| Formula | Symmetry | Method | Remark | Energy of mixing ΔE_mix (reference states: MoO2 and WO2, both in space group Fm-3m) [meV atom⁻¹] |
|---|---|---|---|---|
| MoW3O8 | Pm-3m | HSE06 | doubtful: the cell and its end members may not have kept one structure | -345.1 |